Computed values

At the r²SCAN+rVV10 level, As substituting for C (site 5 of 5) in Sn6C5Ge (P3m1) (1 in 15) shows a lattice constant a of 3.690 Å, a lattice constant c of 18.64 Å, a mean distance from the doped site to its 4 nearest neighbours of 2.591 Å and a change in volume per atom of 3.873 %.